Computed values

[r²SCAN with HSE06 band edges] wolframite-type MgMoO4 (remark: only lower bounds): p-type doping limit above the VBM = 1.65 eV, n-type doping limit below the CBM = -0.27 eV
[r²SCAN with HSE06 band edges] Ca4Al6O13 [I-43m], chlorine substituting for oxygen (ClO), site at 0 0 0, multiplicity 2, Wyckoff letter a: number of unpaired electrons in the +1 charge state = 0.00, number of unpaired electrons in the 0 charge state = 1, number of unpaired electrons in the -1 charge state = 0.00
[r2SCAN meta-GGA] Y3Mg3RhCuZn (11-20) surface [P-6], Y-terminated, with Y and RhCuZn beneath: workfunction = 3.0 eV
[HSE06 hybrid DFT] CuCd2GaTe4 (001) surface [I-42m], terminated by a half layer of Cd, with 2 Te beneath, from the bulk band edges: electron affinity χ = 3.7 eV
[r2SCAN meta-GGA] (CuxP1−x)2O (x = 0.625) [Pn-3m], substitutionally disordered alloy (remark: The cell didn't keep the structure that is given, since its atoms moved up to 3.6 Å from their sites and it was strained by 7%, so its values are those of a distorted form): ΔE_mix = -394.0 meV atom⁻¹, interaction parameter Ω = -2.522 eV per shared site, density ρ = 4.57 g/cm^3, excess volume relative to Vegard's law = 8.9 %
[r²SCAN with HSE06 band edges] ErCuS2 [Pnma], interstitial hydrogen atom (H_{i}) (remark: 4f levels left out): E(+1/-1) - E_VBM = 1.62 eV, E_CBM - E(+1/-1) = 1.04 eV
[r²SCAN with HSE06 band edges] K3B6O10Br [R3m], Br vacancy, in the growth that favours it most: defect formation enthalpy with the Fermi energy at midgap = 0.27 eV
[r²SCAN with HSE06 band edges] Bi12SiO20 [I23], Ni on Bi's site, in the growth that favours it most: formation energy (charge +1, Fermi level at VBM) = 1.73 eV, formation energy (charge 0, Fermi level at VBM) = 1.95 eV, formation energy (charge -1, Fermi level at VBM) = 3.14 eV, formation energy (charge -2, Fermi level at VBM) = 6.05 eV, formation energy (charge -3, Fermi level at VBM) = 9.28 eV
[r²SCAN+rVV10 with HSE06 band edges] InAsS3 [Cmc21], interstitial hydrogen atom (H_{i}), at the chemical potential limit most favorable to the defect: formation energy (charge +1, Fermi level at VBM) = 0.13 eV, formation energy (charge 0, Fermi level at VBM) = 1.56 eV, formation energy (charge -1, Fermi level at VBM) = 2.02 eV
[r²SCAN with HSE06 band edges] monoclinic HfO2, interstitial titanium atom (Ti_{i}): photoluminescence linewidth at 300 K for recombination of a valence-band hole with the defect in charge state +2 = 0.59 eV
[r2SCAN meta-GGA] brannerite-type MgV2O6 [C2/m], (20-1) surface, ending in O over V, from the bulk band edges: ionisation energy = 9.5 eV
[r2SCAN meta-GGA] RbVO3 (010) surface [Pbcm], O-terminated, with Rb beneath: energy of occupied surface states above the valence band maximum = 0.25 eV, isotropic surface stress f (tensile positive) = 0.2 N/m